r2SCAN+D3(BJ) run on Sc2Te5S [Cm] finished: enthalpy of formation = -0.87 eV per atom